DFT results

formula	symmetry	theory	result
ordered Ba1.5Sr0.5TiTcO6	Pn-3m, no. 224	r2SCAN	energy gain of the lowest magnetic state found (collinear or noncollinear) over the trial's own order 11.7 meV per magnetic atom; energy gain of noncollinear order at fixed geometry 5.0 meV per magnetic atom; spin-spin angle θ_ij of the nearest noncollinear pair 122 degrees; noncollinear (NCL) energy gain ΔE vs. the lowest collinear (CL) state 4.9 meV per magnetic atom; E(lowest coplanar or collinear) − E(noncoplanar) 3.1 meV per magnetic atom; energy of the FM state above the lowest magnetic order (collinear or noncollinear) 122 meV per magnetic atom
MnTiN2	P63mc	r2SCAN	energy gain of the lowest magnetic state found (collinear or noncollinear) over the trial's own order 41.2 meV per magnetic atom; energy gain of noncollinear order at fixed geometry 61.6 meV per magnetic atom; spin-spin angle θ_ij of the nearest noncollinear pair 120 degrees; noncollinear (NCL) energy gain ΔE vs. the lowest collinear (CL) state 41.2 meV per magnetic atom; E(lowest coplanar or collinear) − E(noncoplanar) 0.0 meV per magnetic atom; energy of the FM state above the lowest magnetic order (collinear or noncollinear) 519 meV per magnetic atom
TcMo3O11	Cm, no. 8	r2SCAN+U	energy gain of the lowest magnetic state found (collinear or noncollinear) over the trial's own order 0.0 meV per magnetic atom; energy gain of noncollinear order at fixed geometry 0.0 meV per magnetic atom; noncollinear (NCL) energy gain ΔE vs. the lowest collinear (CL) state 0.0 meV per magnetic atom; E(lowest coplanar or collinear) − E(noncoplanar) 0.0 meV per magnetic atom; energy of the FM state above the lowest magnetic order (collinear or noncollinear) 169 meV per magnetic atom; μ₀M (noncollinearity allowed) 0.00 T
Rh4Ga2FeMnO12	P1, no. 1	r2SCAN+U	energy gain of the lowest magnetic state found (collinear or noncollinear) over the trial's own order 0.0 meV per magnetic atom; energy gain of noncollinear order at fixed geometry 0.0 meV per magnetic atom; noncollinear (NCL) energy gain ΔE vs. the lowest collinear (CL) state 0.0 meV per magnetic atom; E(lowest coplanar or collinear) − E(noncoplanar) 0.0 meV per magnetic atom; energy of the FM state above the lowest magnetic order (collinear or noncollinear) 43 meV per magnetic atom; μ₀M (noncollinearity allowed) 0.06 T
MnS	P-3m1, no. 164	r2SCAN+rVV10	energy gain of the lowest magnetic state found (collinear or noncollinear) over the trial's own order 6.2 meV per magnetic atom; energy gain of noncollinear order at fixed geometry 5.2 meV per magnetic atom; spin-spin angle θ_ij of the nearest noncollinear pair 60 degrees; noncollinear (NCL) energy gain ΔE vs. the lowest collinear (CL) state 6.0 meV per magnetic atom; E(lowest coplanar or collinear) − E(noncoplanar) 0.0 meV per magnetic atom; energy of the FM state above the lowest magnetic order (collinear or noncollinear) 164 meV per magnetic atom
MoFeO3	P-31c, no. 163	r2SCAN+U	energy gain of the lowest magnetic state found (collinear or noncollinear) over the trial's own order 0.0 meV per magnetic atom; energy gain of noncollinear order at fixed geometry 0.0 meV per magnetic atom; noncollinear (NCL) energy gain ΔE vs. the lowest collinear (CL) state 0.0 meV per magnetic atom; E(lowest coplanar or collinear) − E(noncoplanar) 0.0 meV per magnetic atom; energy of the FM state above the lowest magnetic order (collinear or noncollinear) 350 meV per magnetic atom; μ₀M (noncollinearity allowed) 0.00 T
Ba2CuSbO6	Fm-3m	r2SCAN+U	energy gain of the lowest magnetic state found (collinear or noncollinear) over the trial's own order 0.0 meV per magnetic atom; energy gain of noncollinear order at fixed geometry 0.0 meV per magnetic atom; noncollinear (NCL) energy gain ΔE vs. the lowest collinear (CL) state 0.0 meV per magnetic atom; E(lowest coplanar or collinear) − E(noncoplanar) 0.0 meV per magnetic atom; energy of the FM state above the lowest magnetic order (collinear or noncollinear) 43 meV per magnetic atom; μ₀M (noncollinearity allowed) 0.00 T
MnCo2ZnO4	I-42m, no. 121	r2SCAN+U	energy gain of the lowest magnetic state found (collinear or noncollinear) over the trial's own order 0.0 meV per magnetic atom; energy gain of noncollinear order at fixed geometry 0.0 meV per magnetic atom; noncollinear (NCL) energy gain ΔE vs. the lowest collinear (CL) state 0.0 meV per magnetic atom; E(lowest coplanar or collinear) − E(noncoplanar) 0.0 meV per magnetic atom; energy of the FM state above the lowest magnetic order (collinear or noncollinear) 107 meV per magnetic atom; μ₀M (noncollinearity allowed) 0.12 T